formula, symmetry, case, theory, result, expt.
tetragonal TaMoN (100) surface, P4/nmm, 7.7 Å thick film, PBE, mean nearest-neighbour distance 2.116 Å; distance between the top and bottom atomic planes of the slab 6.181 Å; closest atom–atom distance 1.996 Å, -
monoclinic ordered Si₀.₅Ge₀.₁₂₅Sn₀.₃₇₅, Cm, "Bi at the Ge position (Bi(Ge)), sublattice concentration 1/4", PBE, density of states within about 0.4 eV of the Fermi energy 0.140 states/eV per atom, -
NaAlSSe, R3m, "(11-20) surface, 16.2 Å film", PBE0@PBE, valence band maximum below the vacuum level 5.88 eV, -
α-GeTe, R3m, "(11-20) surface, 12.5 Å film", r2SCAN, EA 4.04 eV, "GeTe (R3m): electron affinity 4.2 eV (2e+20 carriers per cm³, from Al-Al2O3-GeTe junction, tunnelling)"